DFT results

(100) germanium with a 2×1 dimer reconstruction and every dimer atom singly H-terminated, etch step (*Ge)Ge(OH)3 + H2O(g) → *GeH + Ge(OH)4(g) (H2O breaking the last Ge-Ge back bond; once the site has reacted with 2 H2O), cell area 1.28 nm²
functional: r2SCAN+rVV10
Ge-O distance at the transition state (a bond that the reaction forms): 1.96 Å
Ge-H distance at the transition state (a bond that the reaction forms): 3.05 Å
O-H distance at the transition state (a bond that the reaction breaks): 0.99 Å
Ge-Ge distance at the transition state (a bond that the reaction breaks): 3.07 Å